DFT results

PBEsol ΔSCF on r2SCAN+rVV10 geometries gives a C atom (bonded to N and 3 C) of intact adsorbed tBuNH2 on a-HfO2 functionalized with OH at 6.7 groups/nm² (coverage 0.84 per nm²) (remark: not checked against measurements; one small patch, and a learned potential made the glass) a core-level C 1s binding-energy shift (relative to C bonded to N and 3 C in gaseous tBuNH2) of -0.56 eV.
r2SCAN ΔSCF gives Ge_Al–C_Al in alpha-Al2O3 (charge 0, atom: C with 3 O at 1.50 to 1.51 Å and 1 Al at 2.10 Å, part of the defect) (remark: such values missed their lab check; less sure, as charge may have moved towards the hole) a C 1s core-level shift with respect to C_Al in the +1 charge state of -4.37 eV and a final-state screening term in ΔEB(C 1s) relative to C_Al(q = +1) of -0.03 eV.
RPBE ΔSCF on r2SCAN+rVV10 geometries predicts that a C atom (in C5H5; bonded to H and 2 C, and to Ta of the surface) of the adsorbed product of the step RuCp2 → Ru(C5H5)* + C5H5* on Ta(110) (clean surface) (coverage 0.81 per nm²) (remark: not checked against measurements; the product may have lower forms) has an EB(C 1s) + Φ(adsorbate-free surface) − EB(C 1s, C bonded to H, 2 C and Ru in RuCp2 gas) of -1.46 eV.
PBEsol ΔSCF on r2SCAN+rVV10 geometries gives a C atom (in C6H19HfN4; bonded to 3 H and N; one of 2 alike) of the adsorbed product of the step O-Hf(NEtMe)3* + N2H4 → O-Hf(NEtMe)2(NHNH2)* + HNEtMe (earlier: Hf(NEtMe)4 binds at O-H and loses NEtMe as HNEtMe) on (101) surface of α-cristobalite SiO2 with a single-silanol density of 4.9 nm⁻² (coverage 0.61 per nm²) (remark: not checked against measurements; the product may have lower forms) a core-level C 1s binding-energy shift relative to C bonded to 3 H and N in gaseous Hf(NEtMe)4, a mean over 4 such atoms of 0.09 eV.
r2SCAN ΔSCF predicts that O_i–Ti_Si in 4H-SiC (4H polytype, charge 0, on the C site with 4 Si at 1.88 to 1.90 Å and the Si site with 4 C at 1.88 to 1.89 Å, atom: C with 1 O at 1.41 Å, 2 Si at 1.81 Å and 1 Ti at 2.04 Å, 1.4 Å from the defect) (remark: such values missed their lab check) has a C 1s binding energy shift with respect to the corresponding site in the pristine bulk of 0.67 eV, a C 1s binding energy minus its site-averaged value in the defect-free lattice of 0.65 eV, a C 1s initial-state CLS vs. the equivalent site in defect-free bulk of 0.63 eV and a final-state term of the C 1s CLS (referenced to the equivalent site in the defect-free bulk) of 0.04 eV.
RPBE ΔSCF on r2SCAN+rVV10 geometries gives a C atom (bonded to H and 2 C, and to 2 Mo of the surface; one of 2 alike) of intact adsorbed CpH on bare Mo(110) (coverage 0.89 per nm²) (remark: not checked against measurements) a core-level C 1s binding-energy shift (relative to C bonded to H and 2 C in gaseous CpH, C-C 1.35 to 1.49 Å, after adding the adsorbate-free surface's work function) of -1.16 eV.
RPBE ΔSCF on r2SCAN+rVV10 geometries gives a C atom (in C2H6Al; bonded to 3 H and Al) of the adsorbed product of the step AlMe3 → AlMe2* + Me* on Cu(110) (clean surface) (coverage 0.93 per nm²) (remark: not checked against measurements; the product may have lower forms) a ΔBE(C 1s) vs. C bonded to 3 H and Al in AlMe3(g) (adsorbate-free surface work function added) of -1.75 eV.
PBEsol ΔSCF on r2SCAN+rVV10 geometries gives a C atom (in C5H7O2; bonded to H and 2 C, and to W of the surface) of the adsorbed product of the step Cu(acac)2 → Cu(acac)* + acac* on W(110) (clean surface) (coverage 0.88 per nm²) (remark: not checked against measurements; the product may have lower forms) a XPS chemical shift of C 1s vs. C bonded to 4 H in CH4(g) (adsorbate-free surface work function added) of -1.60 eV.
HSE06 ΔSCF on r2SCAN+rVV10 geometries gives a C atom (bonded to 3 H and N; one of 8 alike) of intact adsorbed Hf(NMe2)4 on bare β-Si3N4(10-10) (coverage 0.76 per nm²) (remark: not checked against measurements; at best metastable, as a reacted form is lower; a bond of the surface opens) a core-level shift of C 1s, referenced to C bonded to 3 H and N in isolated Hf(NMe2)4, mean of 8 such atoms of 1.70 eV.
PBEsol ΔSCF on r2SCAN+rVV10 geometries gives a C atom (bonded to 3 H and O) of intact adsorbed MeOH on F-covered AlN(0001) (3 F per 4 topmost Al) (coverage 1.00 per nm²) (remark: not checked against measurements; the slab has an unscreened polarization field; a bond of the surface opens) a shift in carbon 1s binding energy from that of C bonded to 3 H and O in methanol vapor of 0.12 eV.
r2SCAN ΔSCF on r2SCAN+rVV10 geometries gives a C atom (bonded to 2 H, N and C; one of 4 alike) of intact adsorbed SiH2(NEt2)2 on Ru(0001) slab with H adatoms in threefold fcc sites at full monolayer coverage (coverage 0.63 per nm²) (remark: not checked against measurements; at best metastable, as a reacted form is lower) a core-level C 1s binding-energy shift (relative to C bonded to 2 H, N and C in gaseous SiH2(NEt2)2, after adding the adsorbate-free surface's work function) of -0.70 eV, an initial-state part of the C 1s shift (relative to C bonded to 2 H, N and C in gaseous SiH2(NEt2)2, after adding the adsorbate-free surface's work function) of 1.18 eV and a final-state (screening) part of the C 1s shift (relative to C bonded to 2 H, N and C in gaseous SiH2(NEt2)2, after adding the adsorbate-free surface's work function) of -1.88 eV.
HSE06 ΔSCF predicts that a C atom (bonded to 4 Si at 1.82 to 2.00 Å; 2.0 Å from the defect's centre; 0.3 Å into the 4H-SiC from the interface) at a Si dangling bond (backed by three C) (charge -1; at the interface) in a stack of SiO2 on (1-100) 4H-SiC (remark: atoms' shifts narrowly missed their lab check; one small model of the interface) has a C 1s BE shift vs. the same atom without the defect of -1.04 eV.
PBEsol ΔSCF on r2SCAN+rVV10 geometries predicts that a C atom (in C9H17N2Zr; bonded to H, 2 C and Zr; one of 5 alike) of the adsorbed product of the step O-H* + ZrCp(NMe2)3 → O-Zr(C5H5)(NMe2)2* + HNMe2 on OH- and H-passivated Ge(100)-2×1 (one of each per dimer, OH lining one side of the row and H the other) (coverage 0.78 per nm²) (remark: not checked against measurements; the product may have lower forms) has a carbon 1s core-level binding-energy shift relative to carbon bonded to H, 2 carbon and Zr in gaseous cyclopentadienyltris(dimethylamino)zirconium of -0.50 eV.
r2SCAN ΔSCF on r2SCAN+rVV10 geometries predicts that a C atom (in C2H5N; bonded to 2 H and N, and to Ir of the surface) of the adsorbed product of the step NMe2* → MeN=CH2* + H* (earlier: NMe2 is adsorbed alone) on Ir(111) (clean surface) (coverage 0.98 per nm²) (remark: not checked against measurements; the product may have lower forms) has a core-level C 1s binding-energy shift (relative to C bonded to 3 H and N in gaseous HNMe2, after adding the adsorbate-free surface's work function) of -1.85 eV, an initial-state part of the C 1s shift (relative to C bonded to 3 H and N in gaseous HNMe2, after adding the adsorbate-free surface's work function) of 1.81 eV and a final-state (screening) part of the C 1s shift (relative to C bonded to 3 H and N in gaseous HNMe2, after adding the adsorbate-free surface's work function) of -3.66 eV.
HSE06 ΔSCF on r2SCAN+rVV10 geometries predicts that a C atom (bonded to 2 H, N and C; C-N 1.50 Å, C-C 1.52 Å; one of 2 alike) of intact adsorbed Hf(NEtMe)4 on bare Si(100), with buckled dimers (p(2×2)) (coverage 0.42 per nm²) (remark: not checked against measurements) has a shift in C 1s core binding energy relative to carbon attached to 2 H, N and another C in Hf(NMeEt)4 gas of 0.07 eV.